Calculated properties

[PBEsol+DMFT] manganese cobalt indium nitride (Mn2CoInN) [P4/mmm]: largest lasting moment of a d shell in the paramagnet = 2.163 μB, largest instantaneous moment of a d shell = 2.753 μB